| Compound | Space group | Case | Theory | Result |
|---|---|---|---|---|
| Mo₂V₂S₃Se₅ | Pm, #6 | substitutional Bi impurity at the vanadium site (Bi_V) (site 2 of 2), 1 out of 4 | r2SCAN+D3(BJ)-ATM | density of states within about 0.4 eV of the Fermi level 0.366 states/eV per atom; spin polarisation near the Fermi level -5.88 %; largest spin moment on one atom 1.082 μB |
| Pt₃Cu₂Al₃ | P4mm, #99 | neutral Cu on the Al site (Cu_Al) (next to 6 Al, 4 Cu and 2 Pt), 32-atom simulation cell | r2SCAN+SOC | density of states within about 0.4 eV of the Fermi level 0.339 states/eV per atom |